Calculated properties

We ran r2SCAN on an O atom (bonded to 2 In, 1 Ga and 1 Zn; 3.12 Å from the defect) at an O vacancy holding one H (charge +1; as H on metal; the missing O was bonded to 2 In and 1 Ga; nearest metals Ga at 1.9 Å, In at 2.0 Å, In at 2.4 Å, Ga at 3.3 Å and Zn at 3.4 Å) in a-InGaZnO4 model prepared by cooling at 3 K/ps (remark: such values missed their lab check; a learned potential made the glass) and found that its quadrupole coupling C_Q of ¹⁷O is 2.14 MHz and its field-gradient asymmetry η is 0.13.